crystal & symmetry & functional & remark & E_mix (ref. Ti3AlN and Ti3AlP, both Cmcm) [meV/atom] \\
\hline
monoclinic Ti6Al2PN & C2/m & DFT (LDA) & doubtful: it includes the strain energy of another functional's geometry & 19.14 \\